Simulation summary

compound	space group	functional	remark	energy of mixing ΔE_mix (reference states: NbPSe and NbPS, both in space group Immm) [meV atom⁻¹]
Nb4P4SeS3	No. 5	PBE	doubtful: it includes the strain energy of another functional's geometry	7.220
Nb4P4Se3S	No. 5	r2SCAN	doubtful: it includes the strain energy of another functional's geometry	6.034
Nb2P2SeS	C2	PBE	doubtful: it includes the strain energy of another functional's geometry	14.79